Calculated properties

With HSE06 on r2SCAN geometries, we obtain for an In atom (bonded to 6 O at 2.07 to 2.43 Å) in a-In-Ga-O (cation ratio In:Ga = 3:1) (melt-quench model no. 2, without defects) (remark: such values missed their lab check, which had only other elements; a learned potential made the glass; the sign means little, as η is near 1) a ¹¹⁵In quadrupolar coupling constant C_Q of -191 MHz.
Calculations on Nb_Sc at the (111) APB in cubic Al3Sc (scandium trialuminide) in Pm-3m (rigid-body shift (1/2)[1-10]) with r2SCAN (VASP) yield a ΔV_rel at a site remote from the fault plane of -7.0 Å^3.
Calculations on a single gas-phase pair of neutral H and Pb atoms (lowest-lying state found, unrestricted orbitals) with scalar-relativistic r2SCAN yield a net number of unpaired spins at a separation of 0.3 Å of 3, a net number of unpaired spins at a separation of 0.35 Å of 3, a net number of unpaired spins at a separation of 0.4 Å of 3, a net number of unpaired spins at a separation of 0.45 Å of 3, a net number of unpaired spins at a separation of 0.5 Å of 3 and a net number of unpaired spins at a separation of 0.6 Å of 3.
With r2SCAN, we obtain for Al on In's site next to C on O's site in bixbyite In2O3 in Ia-3 (charge +4, C1 symmetry, atom: the defect's Al, with 3 O, 1 C and 2 In as neighbours) (remark: further local modes may be missing) an on-site IFC along the stiffest principal axis (rest of the lattice fixed) of 31.9 eV/Å², an intermediate principal value of the onsite force-constant tensor Φii (all other atoms clamped) of 30.3 eV/Å² and an on-site force constant along the softest direction (all other atoms fixed) of 20.6 eV/Å².
With HSE06 on r2SCAN geometries, we obtain for an O atom (bonded to 1 In, 1 Ga and 1 Zn; 3.40 Å from the defect) at an O vacancy holding one H (charge -1; as H on metal; the missing O was bonded to 2 In and 1 Zn; nearest metals In at 1.6 Å, In at 1.8 Å, Zn at 2.2 Å, Zn at 2.6 Å and In at 3.4 Å) in reduced-density amorphous InGaZnO4 (ρ = 5.24 g cm⁻³) (remark: such values missed their lab check; a learned potential made the glass; metals trap two of the electrons, and in HSE06 such forms are almost never as stable as charge +1) a ¹⁷O QCC (C_Q) of -4.51 MHz.
Calculations on an In atom (with a share of the trapped electrons; neighbours O at 2.15, 2.15, 2.20 and 2.54 Å; nearest metal Ga at 2.84 Å; 1.81 Å from the defect) at an O vacancy (charge 0; the missing O was bonded to 2 In and 1 Ga; nearest metals Ga at 1.5 Å, In at 1.8 Å, In at 2.5 Å, Ga at 3.4 Å and Zn at 3.5 Å) in non-crystalline In–Ga–Zn oxide with [In]:[Ga]:[Zn] = 3:1:2 with r2SCAN (remark: not checked against measurements; a learned potential made the glass; with the core hole its sign may differ) yield an initial-state contribution to the In 1s binding energy shift from the average over In atoms in the defect-free film of 0.58 eV and an In 1s BE shift (initial state only, same atom, defective minus pristine) of 0.22 eV.
Calculations on the elementary step CH3CH2I* + * → CH3CHI* + H* on Mo(110) with harmonic transition-state theory on RPBE//rev-vdW-DF2 (remark: the path may rise further; only an estimate, as no saddle converged; a reactant or product has no intact minimum; further bonds break past the saddle) yield a log10(k1/s⁻¹), forward step, T = 200 °C of 5.2, a log10(k1/s⁻¹), forward step, T = 300 °C of 6.3, a log10(k1/s⁻¹), forward step, T = 400 °C of 7.0 and a log₁₀ of the surface reaction probability per collision from the gas phase at 300 °C of -5.3.
With r2SCAN, we obtain for Mg interstitial in a-SiBCN with 8% H (0 charge state, average over supercells) (remark: the glass is a bond-switching model) a q_Bader(Mg) at the migration saddle of 1.72 e, a saddle-point net spin moment for migration of 0 μ_B, a first-neighbor distance of Mg at the saddle point for migration of 1.96 Å and a glass strain energy at the top of the migration barrier of 2.93 eV.
With LDA, we obtain for NaCl-type BaO (stress-free, space group Fm-3m, pseudocubic axes a ≤ b ≤ c, single domain at 0 K and fixed strain) (remark: this method missed its lab check; the soft mode is very sensitive to the pseudopotentials) a static dielectric tensor component εaa of 95.3, a b-axis static k value of 95.3 and a c-axis static dielectric constant of 95.3.
Calculations on W_{Ti} in tetragonal barium metatitanate with r2SCAN with HSE06 band edges + a polaron self-interaction correction (remark: the perfect host is probably unstable at 0 K; spin-orbit coupling matters here, and is left out; less sure for a partly filled d or f shell; the host's gap is unsure) yield a trap level Et − Ev (+1/+2) of 3.07 eV and a trap depth Ec − Et (+1/+2) of 0.24 eV.
With HSE06, we obtain for an O atom (bonded to 1 H at 0.96 Å, 1 Si at 1.67 Å and 1 Zr at 2.32 Å; bonded to the added H; 0.9 Å into the amorphous SiO2 from the interface) at interstitial H (charge +1; 1.4 Å into the amorphous SiO2 from the interface) in a stack of orthorhombic Hf0.5Zr0.5O2(100) film on an amorphous SiO2 substrate (remark: one small model of the interface; the alloy is an ordered stand-in) an O IAO charge (ground state) of -0.79 e.
With LDA, we obtain for an antiparallel bilayer of ZrSe2 midway between AbC AcB and AbC BaC stacking (at -2% biaxial strain, sites lettered from the bottom, anions in capitals) (remark: not checked against measurements; rough, as the gap is nearly or fully closed) a total energy relative to the AbC AcB stacking of 11.33 meV per unit cell and a vertical distance between the nearest atomic planes of adjacent layers of 2.985 Å.
With HSE06-D3(BJ) on r2SCAN+rVV10 geometries, we obtain for one NH3 molecule on free-standing graphene with a ten-atom hole (two fused rings) whose 8 rim atoms each carry one H (remark: r2SCAN+rVV10 missed its lab check on the few such cases measured; partly strain, at r2SCAN+rVV10's lattice constant) an ETS − E_sheet − E_gas for permeation of 0.205 eV and a diffusion barrier through the sheet, starting from the physisorption site of 0.54 eV.
With TASK on r2SCAN geometries, we obtain for 4H-SiC (P63mc) with P on 1.56% of the Si sites (7.6×10²⁰ cm⁻³) (periodic array of neutral dopants, site beside 4 C (quasi-cubic), at the undoped r2SCAN lattice, site symmetry 3m, no spin-orbit coupling) (remark: not checked against measurements; another form is close in energy, and other methods may prefer it) an EF − E_CBM of 0.311 eV.
With PBE0-D3(BJ)/SMD//B3LYP-D4, we obtain for the Si–Si cleavage step in silicon wet etching by aqueous HF2⁻ with NH4⁺ (cluster model Si(SiH3)(OH)2-SiH3) (extra explicit H2O: 3, etchant: 1 mol/L, preassociated, mechanism: associative) (remark: this method missed its lab check; the change with temperature is unreliable) a log10 of the per-bond transition state theory rate in s⁻¹ at 80 °C with 1 M preformed etchant complex of 2.6.
Calculations on an O vacancy near the interface of HfO2/SiO2 on the (001) surface of Si (0.7 Å into the amorphous SiO2 from interface 1, the upper (001) face of Si against SiO2, total charge 0, reaction: Si-Si + HF → Si-F + H-Si) with RPBE + transition-state theory with a kT/h prefactor (remark: one path at one site in one model; an end point may not be fully relaxed; not checked against measurements) yield a log10 of the reverse-reaction rate per second with zero-point vibrational energy correction, 125 °C of -17.2 and a log10 of the reverse-reaction rate per second with zero-point vibrational energy correction, 400 °C of -4.6.
With optB88-vdW//r2SCAN+rVV10, we obtain for the reaction O-H* + Ru(EtCp)2 → O-Ru(EtCp)* + EtCpH (Ru(EtCp)2 = bis(ethylcyclopentadienyl)ruthenium) on methylated amorphous SiO2 (a model of SiOCH), with 2.8 Si-CH3 and 1.4 OH per nm² (1.45 nm² cell) (remark: not checked against measurements; one patch of a glass that a learned potential made; the slab may have a lower form) a reaction energy to the adsorbed products, relative to the separated reactants of -0.14 eV, an overall energy change of reaction from isolated reactants to isolated products of 1.57 eV and an energy cost of desorbing the volatile by-product of 1.71 eV.
With HSE06 on r2SCAN+rVV10 geometries, we obtain for non-polar orthorhombic (Pbcn) HfO2 with Al on 12.5% of the cation sites and compensating vacancies on 3.12% of the O sites, with the dopants filling adjacent cation planes in turn, normal to the polar phase's a axis (unstrained Hf28Al4O62 supercell) (remark: not checked against measurements) a shift of the highest occupied level from its position in the polar Pca2_1 phase, using anion alignment of -0.17 eV and a CBO with respect to the polar Pca21 phase, aligned at the anions of -0.15 eV.
Calculations on gaseous CoCl2(tmeda)⁺ (quintet, cation of: dichloro(tetramethylethylenediamine)cobalt) with B2GP-PLYP-D3(BJ)//ωB97X-D3(BJ) yield a ΔE(quintet → triplet) excluding zero-point energy of 0.51 eV.
Calculations on the gas-phase dissociative electron attachment e⁻ + SnMe3(OH) → SnMe3 + OH⁻ with PBE0-D3(BJ)//ωB97X-D3(BJ) (remark: not checked against measurements) yield a thermodynamic threshold energy at 0 K of 2.36 eV.
Calculations on a Zn atom (bonded to 4 O at 1.92 to 2.01 Å) in amorphous In-Ga-Zn oxide (In:Ga:Zn = 2:1:1) (defect-free, quenched sample 3) with r2SCAN (remark: such values missed their lab check; a learned potential made the glass) yield a ⁶⁷Zn NMR quadrupolar coupling parameter C_Q of 26.5 MHz and an EFG asymmetry parameter η of 0.12.
With r2SCAN, we obtain for F trapped at a vacancy of Al in Mo3Al in Pm-3n (remark: not checked against measurements) a log10 of the vacancy concentration per host atom required to trap 50% of the F at 100 °C of -36.2, a log10 of the vacancy concentration per host atom required to trap 50% of the F at 400 °C of -20.5 and a log10 of the vacancy concentration per host atom required to trap 50% of the F at 800 °C of -13.2.
Calculations on an O atom (bonded to 3 In; 3.26 Å from the defect) at interstitial H (charge -1; as a hydroxyl; nearest metals In at 2.7 Å, In at 2.7 Å, Ga at 2.9 Å, In at 3.0 Å and In at 3.0 Å) in a-In-Ga-O (cation ratio In:Ga = 1:1) with r2SCAN (remark: not checked against measurements; a learned potential made the glass; metals trap two of the electrons, and in HSE06 such forms are almost never as stable as charge +1; without the cell's charged background, about 0.2 eV higher per unit of positive charge; with the core hole its sign may differ) yield an initial-state contribution to the O 1s binding energy shift from the average over O atoms in the defect-free film of -0.34 eV and an O 1s BE shift (initial state only, same atom, defective minus pristine) of -0.20 eV.
With ωB97M-V/SMD//B3LYP-D4, we obtain for the intermediate in the aqueous oxidation of the Si-H bond of Si(NH2)3-H (a cluster model of hydrogen-rich nitride or polysilazane) by peracetic acid (3 further explicit waters, etchant at 1 mol/L, multistep oxidation; at this point: adduct) a Wiberg bond index of the Si–H bond to the leaving group of 0.81, an IAO net charge q(Si) of the central atom of 1.50 e, a partial charge on the leaving hydrogen from intrinsic atomic orbital analysis of -0.23 e and a Wiberg bond index of the newly formed Si–O bond of 0.50.